Computed values

H_i defect in amorphous In-Ga-Zn oxide, cation ratio In:Ga:Zn = 1:4:1, 174-atom sample no. 5, Fermi level at the conduction band minimum, against ½H2 by DD-PBE0 (remark: a learned potential made the glass; the activation energy is too high, to judge by measurements) -> lowest formation energy plus long-range migration barrier (charge +1) 1.09 eV
H_i defect in amorphous In-Ga-Zn oxide, cation ratio In:Ga:Zn = 3:1:1, 168-atom sample no. 3, Fermi level at the conduction band minimum, against ½H2 by DD-PBE0 (remark: a learned potential made the glass; the activation energy is too high, to judge by measurements; corrected for the glass's own relaxation) -> lowest formation energy plus long-range migration barrier (charge +1) 0.41 eV
interstitial H in amorphous InGaZnO4 (cooled at 270 K/ps), mean over samples, Fermi level at the conduction band minimum, against ½H2 by r²SCAN (remark: a learned potential made the glass; the activation energy is too high, to judge by measurements) -> lowest formation energy plus long-range migration barrier (charge +1) 0.07 eV
O-vacancy defect in a-In-Ga-Zn-O of metal composition In:Ga:Zn = 1:3:6 (atomic), 154-atom sample no. 7, Fermi level at the conduction band minimum, against ½O2 by r²SCAN (remark: a learned potential made the glass; not checked against measurements) -> lowest formation energy plus long-range migration barrier (charge +2) 4.31 eV
O-vacancy defect in a-In-Ga-Zn-O of metal composition In:Ga:Zn = 2:3:1 (atomic), 174-atom sample no. 7, Fermi level at the conduction band minimum, against ½O2 by HSE (remark: a learned potential made the glass; not checked against measurements; a lower path may be missing) -> lowest formation energy plus long-range migration barrier (charge +2) 3.69 eV
O-vacancy defect in a-In-Ga-Zn-O of metal composition In:Ga:Zn = 2:1:3 (atomic), 162-atom sample no. 2, Fermi level at the conduction band minimum, against ½O2 by r²SCAN (remark: a learned potential made the glass; not checked against measurements; corrected for the glass's own relaxation) -> lowest formation energy plus long-range migration barrier (charge +2) 2.45 eV
V_O defect in amorphous Ga-Zn oxide, Ga/Zn = 1/1, 162-atom sample no. 1, Fermi level at the conduction band minimum, against ½O2 by HSE (remark: a learned potential made the glass; not checked against measurements) -> lowest formation energy plus long-range migration barrier (charge +2) 4.84 eV
O-vacancy defect in a-In-Ga-Zn-O of metal composition In:Ga:Zn = 4:2:3 (atomic), 168-atom sample no. 1, Fermi level at the conduction band minimum, against ½O2 by HSE (remark: a learned potential made the glass; not checked against measurements) -> lowest formation energy plus long-range migration barrier (charge +2) 3.56 eV
interstitial H in amorphous In-Ga-Zn oxide (In:Ga:Zn = 1:3:2), 168-atom sample no. 2, Fermi level at the conduction band minimum, against ½H2 by HSE06 (relaxed in HSE06) (remark: a learned potential made the glass; the activation energy is too high, to judge by measurements) -> lowest formation energy plus long-range migration barrier (charge +1) 0.72 eV
H_i defect in amorphous In-Ga-Zn oxide, cation ratio In:Ga:Zn = 5:1:6, 162-atom sample no. 1, Fermi level at the conduction band minimum, against ½H2 by DD-PBE0 (remark: a learned potential made the glass; the activation energy is too high, to judge by measurements) -> lowest formation energy plus long-range migration barrier (charge +1) 0.23 eV
H_i defect in amorphous In-Ga-Zn oxide, cation ratio In:Ga:Zn = 2:1:1, 171-atom sample no. 5, Fermi level at the conduction band minimum, against ½H2 by r²SCAN (remark: a learned potential made the glass; the activation energy is too high, to judge by measurements) -> lowest formation energy plus long-range migration barrier (charge +1) 0.03 eV
V_O defect in amorphous Ga-Zn oxide, Ga/Zn = 5/1, 174-atom sample no. 2, Fermi level at the conduction band minimum, against ½O2 by HSE (remark: a learned potential made the glass; not checked against measurements) -> lowest formation energy plus long-range migration barrier (charge +2) 5.24 eV
an O vacancy in amorphous Ga2O3, 180-atom sample no. 8, Fermi level at the conduction band minimum, against ½O2 by HSE (remark: a learned potential made the glass; not checked against measurements) -> lowest formation energy plus long-range migration barrier (charge +2) 5.59 eV
an O vacancy in amorphous Ga-Zn oxide (Ga:Zn = 1:2), 156-atom sample no. 2, Fermi level at the conduction band minimum, against ½O2 by DD-PBE0 (remark: a learned potential made the glass; not checked against measurements; corrected for the glass's own relaxation) -> lowest formation energy plus long-range migration barrier (charge +2) 5.53 eV
O-vacancy defect in a-In-Ga-Zn-O of metal composition In:Ga:Zn = 4:1:1 (atomic), 174-atom sample no. 5, Fermi level at the conduction band minimum, against ½O2 by HSE (remark: a learned potential made the glass; not checked against measurements; the highest saddle's energy is only estimated; a lower path may be missing) -> lowest formation energy plus long-range migration barrier (charge +2) 3.25 eV
H_i defect in amorphous In-Ga-Zn oxide, cation ratio In:Ga:Zn = 1:1:2, 162-atom sample no. 6, Fermi level at the conduction band minimum, against ½H2 by HSE (remark: a learned potential made the glass; the activation energy is too high, to judge by measurements) -> lowest formation energy plus long-range migration barrier (charge +1) 0.28 eV
H interstitial in amorphous In-Zn-O (In:Zn = 1:5), 150-atom sample no. 6, Fermi level at the conduction band minimum, against ½H2 by r²SCAN (remark: a learned potential made the glass; the activation energy is too high, to judge by measurements) -> lowest formation energy plus long-range migration barrier (charge +1) -0.22 eV
interstitial H in amorphous In-Ga-Zn oxide (In:Ga:Zn = 1:1:4), 156-atom sample no. 3, Fermi level at the conduction band minimum, against ½H2 by HISS (remark: a learned potential made the glass; the activation energy is too high, to judge by measurements) -> lowest formation energy plus long-range migration barrier (charge +1) 0.76 eV
H_i defect in amorphous In-Ga-Zn oxide, cation ratio In:Ga:Zn = 3:1:2, 168-atom sample no. 7, Fermi level at the conduction band minimum, against ½H2 by DD-PBE0 (remark: a learned potential made the glass; the activation energy is too high, to judge by measurements) -> lowest formation energy plus long-range migration barrier (charge +1) 0.47 eV
H_i defect in amorphous In-Ga-Zn oxide, cation ratio In:Ga:Zn = 1:2:1, 171-atom sample no. 6, Fermi level at the conduction band minimum, against ½H2 by r²SCAN (remark: a learned potential made the glass; the activation energy is too high, to judge by measurements) -> lowest formation energy plus long-range migration barrier (charge +1) 0.31 eV
O-vacancy defect in a-In-Ga-Zn-O of metal composition In:Ga:Zn = 10:1:1 (atomic), mean over samples, Fermi level at the conduction band minimum, against ½O2 by HSE06 (relaxed in HSE06) (remark: a learned potential made the glass; not checked against measurements) -> lowest formation energy plus long-range migration barrier (charge +2) 2.51 eV
H interstitial in amorphous In-Ga-O (In:Ga = 2:1), 180-atom sample no. 7, Fermi level at the conduction band minimum, against ½H2 by HSE06 (relaxed in HSE06) (remark: a learned potential made the glass; the activation energy is too high, to judge by measurements) -> lowest formation energy plus long-range migration barrier (charge +1) 0.04 eV
V_O defect in amorphous Ga-Zn oxide, Ga/Zn = 2/1, 168-atom sample no. 6, Fermi level at the conduction band minimum, against ½O2 by HSE06 (relaxed in HSE06) (remark: a learned potential made the glass; not checked against measurements) -> lowest formation energy plus long-range migration barrier (charge +2) 5.17 eV
O-vacancy defect in a-In-Ga-Zn-O of metal composition In:Ga:Zn = 2:1:2 (atomic), 161-atom sample no. 7, Fermi level at the conduction band minimum, against ½O2 by HSE (remark: a learned potential made the glass; not checked against measurements; the highest saddle's energy is only estimated) -> lowest formation energy plus long-range migration barrier (charge +2) 3.08 eV